crystal & space group & system & functional & result \\
\hline
LaCoGa$_{3}$ & I4mm & fixed LaCoSi$_{3}$ cell & WC & density of states within about 0.2 eV of the Fermi level 0.751 states/eV per atom \\
AlTeAt & P$\bar{1}$ & - & rVV10 & volume 37.6 Å³ per atom \\